Calculated properties

We ran r2SCAN+rVV10 on a film of orthorhombic ScGe2 (010) on tetragonal Cr5B3 (001) and found that its work of separation W_sep is 5.45 J m-2, its shortest interatomic distance across the interface is 2.42 Å and its contact potential difference Φ(film) − Φ(substrate) is 0.72 eV.
We ran r2SCAN+rVV10 on a film of hexagonal NbSe2 (0001) on monoclinic Ta2O5 (111) (remark: this method failed a lab check: work of separation) and found that its work of separation W_sep is 0.39 J m-2.
We ran r2SCAN+rVV10 on a film of tetragonal PdSe (100) on trigonal Te (10-10) and found that its work of separation W_sep is 0.71 J m-2, its shortest interatomic distance across the interface is 2.61 Å and its interfacial dipole is 0.67 eV.
We ran r2SCAN+rVV10 on Cmcm Fe3Al2Si4(010) on P-31m Ta2N(10-10) and found that its work of separation W_sep is 3.50 J m-2, its shortest interatomic distance across the interface is 1.93 Å and its contact potential difference Φ(film) − Φ(substrate) is -0.51 eV.